According to r2SCAN + Landauer transport, the Σ33 (225)[1-10] symmetric tilt grain boundary in bcc Mo (remark: this method missed its lab check; may not be converged) has a specific resistance (resistance × area) of 0.744 fΩ m², a mean reflection coefficient for electrons of 47.4 % and a ballistic Landauer conductance per unit area of 0.6376 ×10¹⁵ S/m².